DFT results

Within r2SCAN+rVV10, C15H10ClFO2S [P-1] is found to have an average Bader volume of C of 10.0 Å^3, an average Bader volume of H of 6.2 Å^3, an average Bader volume of O of 16.2 Å^3, an average Bader volume of S of 15.5 Å^3, an average Bader volume of Cl of 29.2 Å^3 and an average Bader volume of F of 16.9 Å^3.
Pd9Cu2Te [P4/mmm] was studied in r²SCAN, where its average Bader volume of Pd equals 15.4 Å^3, its average Bader volume of Cu equals 11.4 Å^3 and its average Bader volume of Te equals 18.3 Å^3.
Within r²SCAN, LaMg2Al [Cmcm] is found to have an average Bader volume of La of 28.1 Å^3, an average Bader volume of Mg of 12.2 Å^3 and an average Bader volume of Al of 45.8 Å^3.
Within r2SCAN+U, MnPtGeO6 [P-31c] is found to have an average Bader volume of Mn of 7.2 Å^3, an average Bader volume of Pt of 11.8 Å^3, an average Bader volume of Ge of 5.9 Å^3 and an average Bader volume of O of 10.4 Å^3.
Within r2SCAN+U, RbK2VF5 [Immm] is found to have an average Bader volume of Rb of 26.1 Å^3, an average Bader volume of K of 19.1 Å^3, an average Bader volume of V of 9.9 Å^3 and an average Bader volume of F of 15.7 Å^3.
Within r²SCAN, Ni2PdSn [Fm-3m] is found to have an average Bader volume of Ni of 11.7 Å^3, an average Bader volume of Pd of 15.8 Å^3 and an average Bader volume of Sn of 15.8 Å^3.
Ca2ZnAl2 [C2/m] was studied in r²SCAN, where its average Bader volume of Ca equals 15.7 Å^3, its average Bader volume of Zn equals 28.0 Å^3 and its average Bader volume of Al equals 30.6 Å^3.
Ra4Au3 [C2/m] was studied in r²SCAN, where its average Bader volume of Ra equals 45.2 Å^3 and its average Bader volume of Au equals 46.6 Å^3.
LiCa2PuTe4 [P2/m] was studied in r2SCAN+rVV10, where its average Bader volume of Li equals 4.5 Å^3, its average Bader volume of Ca equals 14.7 Å^3, its average Bader volume of Pu equals 23.0 Å^3 and its average Bader volume of Te equals 47.8 Å^3.
Within r2SCAN+rVV10, C8H18N2O9 [P2/c] is found to have an average Bader volume of C of 6.5 Å^3, an average Bader volume of H of 3.7 Å^3, an average Bader volume of O of 17.1 Å^3 and an average Bader volume of N of 12.8 Å^3.
Within r²SCAN, ScTi2N3 [Immm] is found to have an average Bader volume of Sc of 8.2 Å^3, an average Bader volume of Ti of 7.9 Å^3 and an average Bader volume of N of 12.0 Å^3.
Within r²SCAN, Sc8Ti [I4/mmm] is found to have an average Bader volume of Sc of 21.2 Å^3 and an average Bader volume of Ti of 40.9 Å^3.
RbPu2F8 [C2/m] was studied in r2SCAN+U, where its average Bader volume of Rb equals 24.3 Å^3, its average Bader volume of Pu equals 16.1 Å^3 and its average Bader volume of F equals 14.5 Å^3.
Within r2SCAN+U, Lu3U2O10 [C2/m] is found to have an average Bader volume of Lu of 11.3 Å^3, an average Bader volume of U of 14.0 Å^3 and an average Bader volume of O of 12.1 Å^3.
NiCu6Ga [I4/mmm] was studied in r²SCAN, where its average Bader volume of Ni equals 11.9 Å^3, its average Bader volume of Cu equals 11.5 Å^3 and its average Bader volume of Ga equals 12.1 Å^3.
La2SbN [Pnma] was studied in r2SCAN+rVV10, where its average Bader volume of La equals 23.3 Å^3, its average Bader volume of Sb equals 45.5 Å^3 and its average Bader volume of N equals 17.5 Å^3.
Cs5ClF4 [C2/m] was studied in r2SCAN+rVV10, where its average Bader volume of Cs equals 35.9 Å^3, its average Bader volume of Cl equals 35.4 Å^3 and its average Bader volume of F equals 18.4 Å^3.
Cs4YbSn3Se9 [R3] was studied in r2SCAN+rVV10, where its average Bader volume of Cs equals 38.0 Å^3, its average Bader volume of Yb equals 17.1 Å^3, its average Bader volume of Sn equals 21.3 Å^3 and its average Bader volume of Se equals 37.4 Å^3.
Within r²SCAN, RbCuZrSe2S [Cmcm] is found to have an average Bader volume of Rb of 26.7 Å^3, an average Bader volume of Cu of 13.3 Å^3, an average Bader volume of Zr of 13.2 Å^3, an average Bader volume of Se of 33.6 Å^3 and an average Bader volume of S of 25.6 Å^3.
Mg4NiCu2 [R-3m] was studied in r²SCAN, where its average Bader volume of Mg equals 6.9 Å^3, its average Bader volume of Ni equals 23.7 Å^3 and its average Bader volume of Cu equals 32.4 Å^3.
C5H11NO5S [P-1] was studied in r2SCAN+rVV10, where its average Bader volume of C equals 7.1 Å^3, its average Bader volume of H equals 5.6 Å^3, its average Bader volume of O equals 15.7 Å^3, its average Bader volume of N equals 13.5 Å^3 and its average Bader volume of S equals 4.0 Å^3.
Sn6PTe3Se2 [C2/m] was studied in r2SCAN+rVV10, where its average Bader volume of Sn equals 23.8 Å^3, its average Bader volume of P equals 26.1 Å^3, its average Bader volume of Te equals 35.8 Å^3 and its average Bader volume of Se equals 29.6 Å^3.
Within r²SCAN, LiMg2RuH7 [P63/mmc] is found to have an average Bader volume of Li of 3.8 Å^3, an average Bader volume of Mg of 5.7 Å^3, an average Bader volume of Ru of 18.2 Å^3 and an average Bader volume of H of 9.6 Å^3.
Na2CeUCl8 [P2/m] was studied in r2SCAN+U, where its average Bader volume of Na equals 9.6 Å^3, its average Bader volume of Ce equals 20.4 Å^3, its average Bader volume of U equals 22.1 Å^3 and its average Bader volume of Cl equals 36.4 Å^3.